Computed values

amorphous InGaZnO4 of low density (4.75 g/cm³), Ga atom (bonded to 4 O; 3.53 Å from the defect) at an O vacancy (charge 0; the missing O was bonded to 2 In, 1 Ga and 1 Zn; nearest metals Ga at 2.0 Å, Zn at 2.5 Å, In at 2.6 Å, In at 2.9 Å and Zn at 3.3 Å) | LAK on r2SCAN geometries (remark: such values missed their lab check; a learned potential made the glass) | NQCC C_Q for Ga-71: 16.7 MHz